Simulation summary

| Formula | Symmetry | System | Method | Electron affinity [eV] |
|---|---|---|---|---|
| monoclinic AgAsBaS3 | No. 12 | (11-1) slab, terminated by a half-occupied layer of S, with As beneath, from the bulk band edges | r2SCAN+rVV10 | 4.9 |
| monoclinic O3PbTi | No. 11 | (100) slab, Pb-terminated, with O beneath, from the bulk band edges | DFT-r2SCAN | 1.9 |
| orthorhombic ordered MgSe0.75S0.25 | No. 31 | (100) slab, Mg2Se2-terminated, with Mg2SeS beneath, from the bulk band edges | DFT-HSE06 | 3.1 |
| 3R-MoSe2 | - | (0001) slab, Se-terminated, with Mo beneath, from the bulk band edges | r2SCAN+rVV10 | 4.1 |
| brannerite-type O6V2Zn | No. 12 | (100) slab, terminated by a half-occupied layer of Zn, with O beneath, from the bulk band edges | DFT-r2SCAN | 5.0 |
| orthorhombic La3NbO7 | No. 63 | (101) slab, terminated by a half-occupied layer of O, with O and O beneath, from the bulk band edges | DFT-r2SCAN | 2.6 |
| orthorhombic Ba2Bi2Mg | No. 36 | (010) slab, Ba-terminated, with Bi beneath, from the bulk band edges | r2SCAN+rVV10 | 2.1 |
| cubic Cu3N | - | (210) slab, Cu-terminated, with Cu2N beneath, from the bulk band edges | DFT-HSE06 | 4.4 |
| orthorhombic Ca5Ga2Sb6 | No. 55 | (010) slab, Sb-terminated, with Ga beneath, from the bulk band edges | r2SCAN+rVV10 | 3.5 |
| tetragonal FO3ScSr2 | No. 129 | (101) slab, terminated by O (out of ScO), with Sc (out of ScO) and OF beneath, from the bulk band edges | DFT-HSE06 | 0.2 |
| monoclinic PRuSe | No. 14 | (001) slab, P-terminated, with Se beneath, from the bulk band edges | DFT-r2SCAN | 5.0 |
| triclinic Cu3La8O16 | No. 1 | (010) slab, O-terminated, with LaO beneath, from the bulk band edges | DFT-r2SCAN | 3.4 |
| tetragonal InNi2SbZr2 | No. 122 | (101) slab, terminated by a half-occupied layer of Ni, with ZrSb beneath, from the bulk band edges | DFT-r2SCAN | 3.7 |
| SrCa3Sn2 | Pmc21 | (011) surface, ending in CaSn over Sr, from the bulk band edges | DFT-r2SCAN | 2.7 |
| tetragonal AsO10V3 | No. 115 | (001) slab, terminated by 5 O, with V beneath, from the bulk band edges | r2SCAN+rVV10 | 6.1 |
| AlSiO3(OH) | P21/c | (10-1) surface, ending in O over H, from the bulk band edges | DFT-r2SCAN | 1.1 |